Task: estimate the r2SCAN+SOC result for YPdSn (P-62m, hexagonal).
Answer: DOS near EF (about ±0.4 eV) 0.369 states/eV per atom

Task: estimate the PET-OMat-S (machine-learned potential) result for Fe4As4Te3Se (P1, triclinic).
Answer: volume 17.7 Å^3/atom

Q: What does OFR2 give for the Nb3Rh7(100) surface (C2/m, monoclinic) (6.9 Å thick film)?
A: The DOS near EF (about ±0.2 eV) is 0.770 states/eV per atom.

Task: estimate the TM result for Ge-site Mn (MnGe) in orthorhombic MgGeN2 (Pna21, orthorhombic) (substituted fraction x = 1/8) (remark: doubtful: it includes the strain energy of another functional's geometry).
Answer: substitution energy 1.48 eV

Task: estimate the DFT-r2SCAN result for Ta3Pt5 (Cmmm, orthorhombic).
Answer: volume 15.9 Å^3/atom

Q: What does HSE06+D3(BJ) give for a sheet of VPt3S2Se6 (Pm) (2 layers)?
A: The valence band maximum below the vacuum level is 5.60 eV.

Q: What does SevenNet-0 (machine-learned potential) give for Ir2BiO6 (P-31m, trigonal) (remark: not the ground state)?
A: The modulus of rigidity (Hill average) is 37.26 GPa, the VRH-averaged elastic modulus E is 100.5 GPa, the C11 is 201.1 GPa, the C12 is 127.5 GPa, the C13 is 87.44 GPa and the C33 is 98.74 GPa.

Q: What does SG4 give for a neutral In-on-Sr antisite in Sr2Mg5In3 (P-4m2) (30-atom cell)?
A: The DOS near EF (about ±0.4 eV) is 0.470 states/eV per atom.

Q: What does Stillinger-Weber (force field) give for Cd3ZnS3Te (Cm, monoclinic)?
A: The lowest zone-center optical phonon frequency (negative if imaginary) is 77.55 1/cm.

Q: What does rVV10 give for a two-dimensional (2D) nanosheet of NiSe (P-3m1, trigonal) (layer count 4)?
A: The DOS near EF (about ±0.2 eV) is 0.941 states/eV per atom.

Q: What does MACE-MPA-0 (machine-learned potential) give for P substituting for S (site 1 of 5) in Pb4Sn2S5Se (Pm) (1 in 20) (remark: doubtful: it includes the strain energy of another functional's geometry)?
A: The substitution energy is 1.44 eV.

Q: What does DFT-r2SCAN give for the Sc2Rh4ZnSn(10-10) surface (R-3m, rhombohedral) (6.4 Å thick film)?
A: The DOS near EF (about ±0.2 eV) is 0.453 states/eV per atom.